Simulation summary

tetragonal ordered Ba₀.₅Sr₀.₅SnN₂ [I-4], +1% uniaxial strain along [110] by DFT-PBEsol => energy difference ΔE with respect to the unstrained lattice 0.163 meV/atom, longitudinal stress in uniaxial tension (+) or compression (−) 0.310 GPa
CsRbSn2O3 [R-3m], -2.4% biaxial strain in the (10-10) plane by SCAN+rVV10 => energy difference ΔE with respect to the unstrained lattice 6.371 meV/atom, mean in-plane normal stress in the tension-positive convention -1.654 GPa
Mn [R-3m], +2% biaxial strain in the (0001) plane by PET-OMAD-S (machine-learned potential) => energy difference ΔE with respect to the unstrained lattice 12.80 meV/atom, mean in-plane normal stress in the tension-positive convention 9.227 GPa
triclinic Bi₄O₇ [P-1], +3% biaxial strain in the (100) plane by DFT-PBEsol => energy difference ΔE with respect to the unstrained lattice 13.50 meV/atom, mean in-plane normal stress in the tension-positive convention 4.364 GPa
tetragonal Ir₅Al₄Ge [P4/mmm], -2% uniaxial strain along [110] by HISS (remark: doubtful) => energy difference ΔE with respect to the unstrained lattice 5.457 meV/atom
rhombohedral ordered Sn₀.₆Ge₀.₂Si₀.₂ [R3m], +5.4% shear strain between [1-100] and [0001] by DFT-r2SCAN => energy difference ΔE with respect to the unstrained lattice 7.771 meV/atom, τ_shear 1.527 GPa
GaAl4P5 [I-4], +1.6% biaxial strain in the (001) plane, other dimensions held by DFT-PBEsol => energy difference ΔE with respect to the unstrained lattice 5.988 meV/atom, mean in-plane normal stress in the tension-positive convention 2.910 GPa
tetragonal Cd₃SnSe₄ [I-42m], -2% uniaxial strain along [100] by DFT (LDA) => energy difference ΔE with respect to the unstrained lattice 0.502 meV/atom, longitudinal stress in uniaxial tension (+) or compression (−) -0.260 GPa
trigonal GaAl₂PAs₂ [P3m1], +2.4% biaxial strain in the (0001) plane by DFT-r2SCAN => energy difference ΔE with respect to the unstrained lattice 13.69 meV/atom, mean in-plane normal stress in the tension-positive convention 4.037 GPa
MgCd2Hg2Se5 [I-4m2], -3.6% uniaxial strain along [110] by DFT-r2SCAN => energy difference ΔE with respect to the unstrained lattice 2.604 meV/atom, longitudinal stress in uniaxial tension (+) or compression (−) -0.761 GPa
tetragonal AgCu₂I₄ [P-42m], +1.2% biaxial strain in the (001) plane by DFT-r2SCAN => energy difference ΔE with respect to the unstrained lattice 0.733 meV/atom, mean in-plane normal stress in the tension-positive convention 0.307 GPa
rhombohedral B₇P₂As₃Sb₂ [R3m], +1.2% biaxial strain in the (11-20) plane by DFT-PBEsol => energy difference ΔE with respect to the unstrained lattice 4.225 meV/atom, mean in-plane normal stress in the tension-positive convention 3.908 GPa